Calculated properties

PBE run on Fe2Si in P-3m1 finished: volume = 10.9 Å³ per atom
PBEsol run on MnHf2As2 in Cm, No. 8 finished: Mn–neighbour distance averaged over the 8 closest atoms = 2.644 Å, Hf–neighbour distance averaged over the 8 closest atoms = 2.815 Å
PBE run on ordered W0.5Mo0.5N in P3m1, No. 156, neutral point defect V_N (site 4 of 4), under -2% of biaxial strain in the (0001) plane, 32-atom cell, from the pure elements finished: formation energy = 0.92 eV
PBEsol run on BaSrTi2O6 in R3m, neutral Ti vacancy (site 1 of 2), 30-atom cell (remark: doubtful) finished: maximum site-projected spin moment = 0.790 μ_B
SevenNet-0 (machine-learned potential) run on WMoCSi in P31m, No. 157 finished: enthalpy of formation = -0.22 eV atom⁻¹
r2SCAN run on SnCdAs2 in R-3m, No. 166, (11-20) surface, 6.0 Å film finished: average distance from each atom to its closest neighbor = 2.689 Å, z_max − z_min of the slab's atomic positions = 4.046 Å, shortest interatomic distance d_min = 2.663 Å
r²SCAN+D3(BJ) run on ordered MoS0.25Se1.75 in P3m1, No. 156, point defect W_Mo (site 2 of 4), 1 in 12 finished: cell parameter a = 3.285 Å, lattice parameter c = 25.84 Å, doped-site bond distance d_avg, averaged over the 6 nearest neighbours = 2.523 Å, volume change per atom = 0.026 %
PBEsol+D3(BJ) run on zinc blende CdS in F-43m, No. 216, point defect Sb_S, 1 in 16 finished: calculated largest eigenvalue gap in the neighborhood of the Fermi level = 0.591 eV, calculated highest occupied to lowest unoccupied eigenvalue gap = 0.000 eV [experiment: undoped CdS (zincblende, F-43m): band gap = 2.4 eV (300 K, direct)]